At the r2SCAN meta-GGA level, SrOs2F11 in I4/mcm shows a principal component of the electric field gradient at the osmium site of -17.7 ×10²¹ V/m² and a quadrupole asymmetry parameter for osmium of 0.96.
According to r2SCAN meta-GGA, Ni3Pd4Cu in C2/m has a principal component of the electric field gradient at the copper site of -0.72 ×10²¹ V/m², a quadrupole asymmetry parameter for copper of 0.23, an absolute value of the nuclear quadrupole coupling constant of copper of 3.83 MHz and a frequency of the uppermost Cu NQR line of 1.93 MHz.
According to r²SCAN+U, CuIr2O6 in P4_2/mnm has a principal component of the electric field gradient at the iridium site of -19.1 ×10²¹ V/m² and a quadrupole asymmetry parameter for iridium of 0.05.
According to r2SCAN meta-GGA, Sc2IrCuIn4 in Amm2 has a principal component of the electric field gradient at the iridium site of 12.5 ×10²¹ V/m², a quadrupole asymmetry parameter for iridium of 0.44, an absolute value of the nuclear quadrupole coupling constant of iridium of 247 MHz and a frequency of the uppermost Ir NQR line of 127 MHz.
At the r2SCAN meta-GGA level, TaRhAu in Imm2 shows a principal component of the electric field gradient at the tantalum site of 0.82 ×10²¹ V/m², a quadrupole asymmetry parameter for tantalum of 0.19, an absolute value of the nuclear quadrupole coupling constant of tantalum of 62.5 MHz and a frequency of the uppermost Ta NQR line of 13.3 MHz.
According to r2SCAN meta-GGA, Li3OsCl8 in C222 has a principal component of the electric field gradient at the osmium site of -9.94 ×10²¹ V/m², a quadrupole asymmetry parameter for osmium of 0.13, an absolute value of the nuclear quadrupole coupling constant of osmium of 207 MHz and a frequency of the uppermost Os NQR line of 104 MHz.
At the r2SCAN meta-GGA level, Pt2TiSn in Cmcm shows a principal component of the electric field gradient at the platinum site of 13.9 ×10²¹ V/m² and a quadrupole asymmetry parameter for platinum of 0.52.
At the r²SCAN+rVV10 level, K3Ce3HgSe8 in C2/m shows a principal component of the electric field gradient at the mercury site of -38.1 ×10²¹ V/m², a quadrupole asymmetry parameter for mercury of 0.18, an absolute value of the nuclear quadrupole coupling constant of mercury of 357 MHz and a frequency of the uppermost Hg NQR line of 179 MHz.
According to r2SCAN meta-GGA, LiSr2Pt2Al in Ibam has a principal component of the electric field gradient at the platinum site of 10.3 ×10²¹ V/m² and a quadrupole asymmetry parameter for platinum of 0.62.
At the r²SCAN+rVV10 level, SnIrS3 in P21/m shows a principal component of the electric field gradient at the iridium site of 9.94 ×10²¹ V/m², a quadrupole asymmetry parameter for iridium of 0.29, an absolute value of the nuclear quadrupole coupling constant of iridium of 196 MHz and a frequency of the uppermost Ir NQR line of 99.4 MHz.
At the r2SCAN meta-GGA level, Zr2CuAu in P4mm shows a principal component of the electric field gradient at the gold site of -13.3 ×10²¹ V/m² and a quadrupole asymmetry parameter for gold of 0.00.
At the r2SCAN meta-GGA level, Ti2TaIr in P4_2/mmc shows a principal component of the electric field gradient at the iridium site of -8.45 ×10²¹ V/m², a quadrupole asymmetry parameter for iridium of 0.80, an absolute value of the nuclear quadrupole coupling constant of iridium of 167 MHz and a frequency of the uppermost Ir NQR line of 91.9 MHz.
According to r2SCAN meta-GGA, Pb2Hg4O(NO3)6 in Fd-3m has a principal component of the electric field gradient at the lead site of 0.159 ×10²¹ V/m², a principal component of the electric field gradient at the mercury site of -57.7 ×10²¹ V/m², a quadrupole asymmetry parameter for mercury of 0.00, an absolute value of the nuclear quadrupole coupling constant of mercury of 540 MHz and a frequency of the uppermost Hg NQR line of 270 MHz.
At the r2SCAN meta-GGA level, La2IrPdAu in P4/nmm shows a principal component of the electric field gradient at the iridium site of 11.0 ×10²¹ V/m², a quadrupole asymmetry parameter for iridium of 0.00, an absolute value of the nuclear quadrupole coupling constant of iridium of 217 MHz and a frequency of the uppermost Ir NQR line of 109 MHz.
According to r²SCAN+rVV10, Tl2CuHgCl5 in Cmc2_1 has a principal component of the electric field gradient at the mercury site of 7.10 ×10²¹ V/m², a quadrupole asymmetry parameter for mercury of 0.96, an absolute value of the nuclear quadrupole coupling constant of mercury of 66.4 MHz and a frequency of the uppermost Hg NQR line of 38.0 MHz.
According to r2SCAN meta-GGA, K3IrO4 in I4/mmm has a principal component of the electric field gradient at the iridium site of 26.7 ×10²¹ V/m², a quadrupole asymmetry parameter for iridium of 0.00, an absolute value of the nuclear quadrupole coupling constant of iridium of 527 MHz, a frequency of the uppermost Ir NQR line of 264 MHz and a quadrupole asymmetry parameter for oxygen of 0.13.
According to r2SCAN meta-GGA, Ba4AgIn in C2/c has a principal component of the electric field gradient at the silver site of 7.65 ×10²¹ V/m², a quadrupole asymmetry parameter for silver of 0.68, a principal component of the electric field gradient at the indium site of 7.76 ×10²¹ V/m², a quadrupole asymmetry parameter for indium of 0.78, an absolute value of the nuclear quadrupole coupling constant of indium of 145 MHz and a frequency of the uppermost In NQR line of 22.9 MHz.
At the r2SCAN meta-GGA level, LaAuSi in P6_3/mmc shows a principal component of the electric field gradient at the gold site of 47.0 ×10²¹ V/m² and a quadrupole asymmetry parameter for gold of 0.00.
According to r2SCAN meta-GGA, Mg5Au2In2 in Cmce has a principal component of the electric field gradient at the gold site of -15.5 ×10²¹ V/m², a quadrupole asymmetry parameter for gold of 0.22, an absolute value of the nuclear quadrupole coupling constant of gold of 206 MHz and a frequency of the uppermost Au NQR line of 104 MHz.
At the r²SCAN+rVV10 level, Ba2BiSbSe5 in Cmc21 shows a principal component of the electric field gradient at the bismuth site of -17.3 ×10²¹ V/m², a quadrupole asymmetry parameter for bismuth of 0.19, an absolute value of the nuclear quadrupole coupling constant of bismuth of 176 MHz, a frequency of the uppermost Bi NQR line of 29.3 MHz, a principal component of the electric field gradient at the antimony site of -8.22 ×10²¹ V/m² and a quadrupole asymmetry parameter for antimony of 0.08.
At the r2SCAN meta-GGA level, HoPt4In in F-43m shows a principal component of the electric field gradient at the platinum site of -31.3 ×10²¹ V/m² and a quadrupole asymmetry parameter for platinum of 0.00.
At the r2SCAN meta-GGA level, Sc11Ir4Ga9 in Cmmm shows a principal component of the electric field gradient at the iridium site of 29.8 ×10²¹ V/m², a quadrupole asymmetry parameter for iridium of 0.93, an absolute value of the nuclear quadrupole coupling constant of iridium of 588 MHz and a frequency of the uppermost Ir NQR line of 334 MHz.
According to r2SCAN meta-GGA, Ba2CuAu in Pmc2_1 has a principal component of the electric field gradient at the gold site of 19.2 ×10²¹ V/m² and a quadrupole asymmetry parameter for gold of 0.72.
At the r2SCAN meta-GGA level, Ca2PtIn in P4/mmm shows a principal component of the electric field gradient at the platinum site of -6.04 ×10²¹ V/m² and a quadrupole asymmetry parameter for platinum of 0.00.
At the r²SCAN+rVV10 level, Tl2HgZn2I6 in P-1 shows a principal component of the electric field gradient at the mercury site of 3.21 ×10²¹ V/m², a quadrupole asymmetry parameter for mercury of 0.83, an absolute value of the nuclear quadrupole coupling constant of mercury of 30.0 MHz and a frequency of the uppermost Hg NQR line of 16.6 MHz.
According to r2SCAN meta-GGA, Hf2FeIr in P4/mmm has a principal component of the electric field gradient at the hafnium site of -0.22 ×10²¹ V/m², an absolute value of the nuclear quadrupole coupling constant of hafnium of 17.8 MHz and a frequency of the uppermost Hf NQR line of 3.81 MHz.
At the r2SCAN meta-GGA level, Ca2Au3In6 in P-62m shows a principal component of the electric field gradient at the gold site of 10.7 ×10²¹ V/m², a quadrupole asymmetry parameter for gold of 0.96, an absolute value of the nuclear quadrupole coupling constant of gold of 142 MHz and a frequency of the uppermost Au NQR line of 81.0 MHz.
At the r2SCAN meta-GGA level, HfPdPtAu in I-4m2 shows a principal component of the electric field gradient at the gold site of -19.4 ×10²¹ V/m², a quadrupole asymmetry parameter for gold of 0.00, an absolute value of the nuclear quadrupole coupling constant of gold of 256 MHz and a frequency of the uppermost Au NQR line of 128 MHz.
At the r²SCAN+rVV10 level, FrAuPuSe3 in Cmcm shows a principal component of the electric field gradient at the gold site of -11.5 ×10²¹ V/m², a quadrupole asymmetry parameter for gold of 0.12, an absolute value of the nuclear quadrupole coupling constant of gold of 153 MHz and a frequency of the uppermost Au NQR line of 76.5 MHz.
According to r2SCAN meta-GGA, Ca3Pt2Ge4 in C2/m has a principal component of the electric field gradient at the platinum site of 18.0 ×10²¹ V/m² and a quadrupole asymmetry parameter for platinum of 0.17.
At the r2SCAN meta-GGA level, NiPd6Pt in P4/mmm shows a principal component of the electric field gradient at the platinum site of -3.38 ×10²¹ V/m² and a quadrupole asymmetry parameter for platinum of 0.00.
At the r2SCAN meta-GGA level, Y2Ni4AuAs3 in P-4m2 shows a principal component of the electric field gradient at the gold site of -5.62 ×10²¹ V/m², a quadrupole asymmetry parameter for gold of 0.00, an absolute value of the nuclear quadrupole coupling constant of gold of 74.4 MHz and a frequency of the uppermost Au NQR line of 37.2 MHz.